formula	space group	theory	birefringence at 589 nm (if below the direct band gap)	index of refraction at λ = 589 nm (if hν is below the direct bandgap)
MgAsS$_3$	C2/m	r2SCAN with independent particles and HSE06's gap, at 589 nm	0.367	2.48